Q: What does DFT-HSE06 give for MnPd2Pb [Fm-3m] (+1.2% biaxial strain in the (001) plane)?
A: The lowest zone-centre optic mode frequency (negative when imaginary) is 84.82 cm-1.